Task: estimate the v2-sregTM result for a gold-for-silver substitution in AgMg5Rh (space group No. 123) (1 of 4 replaced).
Answer: near-Fermi-level density of states (DOS, window half-width ≈ 0.4 eV) 0.410 states/eV per atom

Q: What does DD-RSH-CAM give for a silver-for-calcium substitution in K2NiF4-type C2S (1 of 10 replaced)?
A: The calculated maximum bandgap in the neighbourhood of the Fermi energy is 4.836 eV, the M_tot per cell is 1 μB and the highest spin moment of any atom is 0.469 μB.

Task: estimate the sX-LDA result for the CdF4Rb2(001) surface (space group No. 139) (slab thickness = 20.7 Å).
Answer: IP 7.81 eV

Task: estimate the LDA (VWN) result for Pd substituting for Ru (site 1 of 3) in Sc6Ru5Fe (space group C2/m) (1 in 10).
Answer: near-Fermi-level density of states (DOS, window half-width ≈ 0.4 eV) 0.888 states/eV per atom, spin polarization around the Fermi energy -34.96 %, M_tot per cell 4.175 μB and highest spin moment of any atom 2.025 μB

Q: What does r²SCAN give for Sr4IrRuO8 (space group Cmmm)?
A: The near-Fermi-level density of states (DOS, window half-width ≈ 0.4 eV) is 0.212 states/eV per atom and the spin polarization around the Fermi energy is -56.19 %.

Task: estimate the DFT-LDA result for a sheet of NbWSSe3 (space group Pmn21) (3 layers).
Answer: near-Fermi-level density of states (DOS, window half-width ≈ 0.2 eV) 0.462 states/eV per atom

Task: estimate the GGA-PBEsol result for HfInZr2 (space group No. 123).
Answer: mean atomic volume 21.2 Å³/atom

Q: What does HSEsol give for the Ag5BiPd6(010) surface (space group No. 65) (slab thickness = 18.7 Å) (remark: doubtful: it includes the strain energy of another functional's geometry)?
A: The γ_surf is 1.28 J/m2.

Q: What does r2SCAN+SOC give for the (11-20) surface of InBP2 (space group P3m1) (7.2 Å film) (remark: doubtful: it includes the strain energy of another functional's geometry)?
A: The γ_surf is -0.01 J/m2.

Q: What does GGA-PBEsol give for a neutral hydrogen interstitial defect in Co7Ge6Ti4 (space group No. 229) (34-atom supercell, referenced to the pure elements)?
A: The defect formation enthalpy ΔH_f is 0.16 eV.

Task: estimate the rVV10 result for TiPtTe4 (space group P-3m1).
Answer: near-Fermi-level density of states (DOS, window half-width ≈ 0.4 eV) 0.580 states/eV per atom

Q: What does mBEEF give for the CaLaPTe(11-20) surface (space group No. 160) (slab thickness = 10.8 Å)?
A: The electron affinity (EA) is 3.04 eV.

Q: What does DFT-LDA give for the O4PtSn(110) surface (space group No. 109) (slab thickness = 11.6 Å) (remark: doubtful: it includes the strain energy of another functional's geometry)?
A: The γ_surf is 1.90 J/m2.

Task: estimate the r2SCAN+rVV10 result for Cu substituting for Hg in HgCN2 (space group P21/c) (1 in 8).
Answer: length of lattice vector a 5.448 Å, b lattice parameter 6.931 Å, cell length c 6.674 Å and atomic volume change ΔΩ/Ω_0 -3.253 %

Q: What does HSE give for a zirconium-for-yttrium substitution (site 1 of 3) in AgY5 (space group No. 123) (1 of 20 replaced)?
A: The ΔE_sub is 0.27 eV.

Q: What does r²SCAN give for a cadmium-for-palladium substitution in 1T-palladium ditelluride (dopant: Cd, 11.1%)?
A: The length of lattice vector a is 4.107 Å, the cell length c is 5.262 Å, the ⟨d_NN⟩ (dopant site, 6-fold coordination) is 2.914 Å and the atomic volume change ΔΩ/Ω_0 is 2.044 %.